Computed values

Crystal  System  Functional  Remark  E$_t$ − E$_v$ (+1/0), a-SiO$_2$ [eV]  Separation between the amorphous SiO$_2$ conduction-band edge and the +1/0 trap level, E$_C$ − E$_t$ [eV]
interstitial carbon near the interface between nitrided SiO$_2$ and 4H-SiC(11$\bar{2}$0)  located 0.1 Å from interface 2 within a-SiO$_2$, at q = +2 bonded to 1 H + 1 N + 1 Si, at q = -2 bonded to 1 O + 2 Si  hybrid DFT (HSE06)  one site in one model; the defect moves or rebonds away from this site; this method missed its lab check  2.83  4.64